optB86b-vdW gives Ba4PC (space group P2/m, monoclinic) (remark: doubtful: it includes the strain energy of another functional's geometry) an E_f of -0.18 eV atom⁻¹.
DFT-PBEsol predicts that HfTa2Si6 (space group C222, orthorhombic) has an E_f of -0.60 eV atom⁻¹.
DFT-PBEsol gives HfZr2RuN4 (space group P-6m2) an E_f of -1.09 eV atom⁻¹.
DFT-r2SCAN predicts that NbTa2N3 (space group Amm2, orthorhombic) has an E_f of -1.34 eV atom⁻¹.
MACE-MPA-0 (machine-learned potential) predicts that Al2AuTi (space group P4/mmm, tetragonal) has an E_f of -0.51 eV atom⁻¹.
DFT-r2SCAN predicts that PtLi2Cs2O4 (space group C2/m, monoclinic) has an E_f of -1.38 eV atom⁻¹.
SevenNet-l3i5 (machine-learned potential) gives Bi2AuGa (space group R3m, rhombohedral) an E_f of 0.11 eV atom⁻¹.
PET-MAD-S 1.6 (machine-learned potential) predicts that Rb3FrTeSe (space group I2_12_12_1, orthorhombic) has an E_f of -1.20 eV atom⁻¹.
DFT-r2SCAN gives SnCdPb2Se4 (space group P2/m, monoclinic) an E_f of -0.59 eV atom⁻¹.
DFT-PBEsol predicts that AlScY2O6 (space group C2/m, monoclinic) has an E_f of -3.47 eV atom⁻¹.
DFT-r2SCAN predicts that β-Al2TiO5 (space group Cmcm) has an E_f of -3.30 eV atom⁻¹. In experiments on Al2TiO5 (Cmcm), the formation enthalpy is -2625.5 kJ/mol (298 K).
DFT-PBEsol predicts that Ce2Co2Si3Ge3 (space group C2) has an E_f of -0.70 eV atom⁻¹.
PET-MAD-S 1.6 (machine-learned potential) gives FrCsAgAlCl6 (space group F-43m) an E_f of -1.82 eV atom⁻¹.
HSE06+D3(BJ) predicts that TaOI3 (tantalum oxide triiodide) (space group C2/m, monoclinic) has an E_f of -1.44 eV atom⁻¹.
MS-B86bl predicts that Ta2HfW5 (space group Pmm2) has an E_f of 0.13 eV atom⁻¹.
MACE-MPA-0 (machine-learned potential) predicts that PbSnGe2Si2 (space group P-1, triclinic) has an E_f of 0.16 eV atom⁻¹.